Na4FeO5 in P4/n, tetragonal was studied in r2SCAN+U (remark: the crystal is unstable), where its reaction energy for O2 evolution equals -0.29 eV per molecule.

Ba2MnNbO6 in I4/mmm, tetragonal was studied in r²SCAN (remark: the crystal is unstable), where its reaction energy for O2 evolution equals 6.68 eV per molecule.

Within a search for the first decomposition (r2SCAN), in part estimated by learned potentials, Ba3Mn2O8 in R-3m, rhombohedral (species: O2, start: crystal) is found to have a reaction energy for O2 evolution of 2.61 eV per molecule and a mass loss as O2 in the first decomposition step of 2.5 %.

Within r²SCAN, Ba2YbBiO6 in R-3, rhombohedral is found to have a reaction energy for O2 evolution of 3.97 eV per molecule and a mass loss as O2 in the first decomposition step of 2.1 %.

Within r²SCAN, RbKCrO4 in P3m1, trigonal (remark: the crystal is unstable) is found to have a reaction energy for O2 evolution of 4.46 eV per molecule.

Within r²SCAN, Ba2LuBiO6 in C2/m, monoclinic is found to have a reaction energy for O2 evolution of 4.02 eV per molecule and a mass loss as O2 in the first decomposition step of 2.1 %.

Ba2InPuO6 in Fm-3m was studied in r²SCAN, where its reaction energy for O2 evolution equals 5.86 eV per molecule and its mass loss as O2 in the first decomposition step equals 1.1 %.

Tl2Ra2O5 in Ima2, orthorhombic was studied in r²SCAN (remark: the crystal is unstable), where its reaction energy for O2 evolution equals 2.79 eV per molecule.